Compound	System	Theory	Remark	Forward barrier [eV]
•Si≡SiO2 dangling-bond center close to the interface between SiO2 and (110)-oriented Si0.75Ge0.25 biaxially strained to Si	1.4 Å into the amorphous SiO2 from interface 1, total charge 0, reaction: Si• + H2O → Si-OH + H	r²SCAN+rVV10	one path at one site in one model; the released atom ends up bonded, not free; an end point may not be fully relaxed; more than one step, with one saddle converged; the path dips below its start; not checked against measurements	0.40